Task: estimate the r2SCAN+rVV10 result for (cyclopentadienyl)tris(dimethylamido)zirconium adsorbed on a full inhibitor layer of butanethiol (bound by BuSH → C4H9S* + ½ H2; 5.6 per nm²), less one molecule per cell, on bare (100) face of TiN (A = 1.78 nm² per cell) (remark: not checked against measurements; its electronic state is in doubt; the reference layer relaxed to a lower form).
Answer: energy of molecular adsorption, with negative values meaning bound -0.64 eV